Calculated properties

We ran PET-OMat-S (machine-learned potential) on ruthenium monosilicide (RuSi) (P6₃/mmc, #194) (optimized from the NiAs prototype) and found that its ΔE relative to P213 is 231.5 meV/atom.